* BaSiSe3 [C2/m]: PBEsol (remark: doubtful) hole conductivity effective mass (directional harmonic mean) 0.760 m_0
* Sb2ZrO5 [Cmc21]: PBEsol (remark: doubtful: two programs disagree under PBEsol) hole conductivity effective mass (directional harmonic mean) 1.404 m_0
* Y2Cu2Sn2Se5S [P1]: r2SCAN (remark: doubtful: this method may have relaxed the cell to another structure than the given one) hole conductivity effective mass (directional harmonic mean) 1.034 m_0
* Be2Cd2STe3 [Pmm2]: AM05 hole conductivity effective mass (directional harmonic mean) 0.270 m_0
* Sr2AuO2Cl [R-3m]: r2SCAN (remark: doubtful) hole conductivity effective mass (directional harmonic mean) 6.252 m_0
* ordered BaS0.25Se0.75 [R-3m]: r2SCAN+D4 hole conductivity effective mass (directional harmonic mean) 0.564 m_0
* Na2TaBiO6 [R3]: mBJ hole conductivity effective mass (directional harmonic mean) 3.313 m_0
* Cd2GeTe4 [I-4]: PBEsol hole conductivity effective mass (directional harmonic mean) 0.139 m_0, shear modulus (VRH average) 15.72 GPa, Hill Young's modulus E_H 40.33 GPa, stiffness matrix element C11 48.21 GPa, stiffness matrix element C12 29.96 GPa
* BaSrOsH6 [F-43m]: PBEsol hole conductivity effective mass (directional harmonic mean) 3.706 m_0, shear modulus (VRH average) 24.62 GPa, Hill Young's modulus E_H 63.45 GPa, highest phonon frequency at q = 0 for the cell used in the calculation 1876 cm-1, mixing energy relative to Ba2OsH6 and Sr2OsH6 in the Fm-3m structure 12.01 meV/atom, Poisson's ratio (Voigt–Reuss–Hill average) 0.289
* CuIrSnS4 [Imma]: r2SCAN hole conductivity effective mass (directional harmonic mean) 0.663 m_0
* AlGa3TeSe2S [Pm]: HSE06+D3(BJ) hole conductivity effective mass (directional harmonic mean) 0.330 m_0, shear modulus (VRH average) 21.38 GPa, Hill Young's modulus E_H 53.22 GPa, highest phonon frequency at q = 0 for the cell used in the calculation 442.3 cm-1, mixing energy relative to Ga4TeSe2S and Al4TeSe2S in the Pm structure 3.394 meV/atom, Poisson's ratio (Voigt–Reuss–Hill average) 0.244
* PbLa2TiO6 [R-3]: PBEsol hole conductivity effective mass (directional harmonic mean) 0.819 m_0, shear modulus (VRH average) 41.84 GPa, Hill Young's modulus E_H 110.5 GPa, stiffness matrix element C11 216.9 GPa, stiffness matrix element C12 108.6 GPa